Calculated properties

At the LDA level, Be2Hg4Te5Se in Cm (remark: doubtful: it includes the strain energy of another functional's geometry) shows an energy relative to the composition-weighted average of BeHg2Te3 and BeHg2Se3 in their Cmc21 forms of 1.631 meV atom⁻¹.